N12 run on cubic Na6OTe2 (#225) finished: heat of formation = -0.84 eV per atom
optB86b-vdW run on cubic FeGe (#221) (remark: doubtful) finished: electronic DOS in a window of about ±0.4 eV centered on the Fermi energy = 0.615 states/eV per atom
BEEF-vdW run on orthorhombic V2TaNbC4 (#47) finished: volume = 10.3 Å³ per atom
DFT (PBEsol) run on rhombohedral Ti2GaP (#166) (remark: without LO-TO splitting) finished: top zone-centre optical mode = 441 1/cm
rVV10 run on TaSn3Se8 (P2/m) (remark: without LO-TO splitting) finished: top zone-centre optical mode = 230 1/cm
rev-vdW-DF2 run on Nb2GaC (R3m) finished: electronic DOS in a window of about ±0.2 eV centered on the Fermi energy = 0.400 states/eV per atom, average vF = 4.680 10⁵ m/s
DFT (PBEsol) run on cubic CoV (#221) finished: net spin moment = 0.91 μB/atom
DFT (PBEsol) run on orthorhombic Ti4PtAg (#65) finished: K0 = 153 GPa
DFT (PBEsol) run on rhombohedral CsKRbBiF6 (#146) finished: static dielectric constant = 7.7
DFT (PBEsol) run on monoclinic Zr2CoNi (#11), at 4 GPa finished: electronic DOS in a window of about ±0.2 eV centered on the Fermi energy = 0.808 states/eV per atom
MACE-MPA-0 (machine-learned potential) run on tetragonal AuInS2 (#84) finished: single-crystal elastic constant C44 = 4.28 GPa, Hill-averaged Poisson ratio = 0.247, longitudinal sound velocity vl (polycrystalline) = 1.826 km s⁻¹, isotropic aggregate VS = 1.058 km s⁻¹, ΘD (elastic) = 108.5 K
HSE06 hybrid DFT run on cubic Nb6IrPt (#200) (remark: doubtful: it includes the strain energy of another functional's geometry) finished: E_mix (ref. Nb3Pt and Nb3Ir, both Pm-3n) = 0.951 meV atom⁻¹
rMGGAC run on AgZn2InSe4 (I-42m), -4.5% biaxial strain in the (001) plane, other dimensions held finished: calculated bandgap = 1.92 eV
MACE-MPA-0 (machine-learned potential) run on tetragonal Au2CuSi (#123) finished: volume = 15.9 Å³ per atom
SCAN run on tetragonal Zr3Pd4Sb4 (#121) (remark: doubtful: it includes the strain energy of another functional's geometry) finished: heat of formation = -0.92 eV per atom
r2SCAN meta-GGA run on BaV2PdO8 (P-3), +2% biaxial strain in the (11-20) plane, other dimensions held finished: static dielectric constant = 12.8
PET-MAD-S 1.6 (machine-learned potential) run on tetragonal Ti4MoPd3 (#123) finished: wavenumber of the lowest-lying optical phonon at the Brillouin zone centre (negative if imaginary) = 66.72 1/cm
r2SCAN meta-GGA run on rhombohedral Pb3Sn2S3Se2 (#160), at 2 GPa (remark: doubtful: the gap is so narrow that the bands may be crossed or inverted) finished: calculated bandgap = 0.07 eV
r2SCAN meta-GGA run on YIn4P5 (I-4m2) finished: volume = 26.9 Å³ per atom
r2SCAN meta-GGA run on trigonal CsCu3S2 (#164) finished: volume = 27.3 Å³ per atom
DFT (PBEsol) run on cubic CsK3AuCl3 (#221), biaxially strained by -3% in the (111) plane (remark: without LO-TO splitting) finished: top zone-centre optical mode = 164 1/cm
DFT (PBEsol) run on tetragonal Ti4PdHg (#123), in the unit cell of Zr4PdHg finished: wavenumber of the lowest-lying optical phonon at the Brillouin zone centre (negative if imaginary) = 41.35 1/cm
HSE06 hybrid DFT run on tetragonal CaIr2Ge2 (#139) finished: volume = 17.9 Å³ per atom
SOGGA11 run on orthorhombic Rh2PtCu3 (#38), [100], [010] shear strain component = +6.75% finished: electronic DOS in a window of about ±0.2 eV centered on the Fermi energy = 1.253 states/eV per atom, strain energy per atom = 18.15 meV atom⁻¹, shear stress τ = 6.387 GPa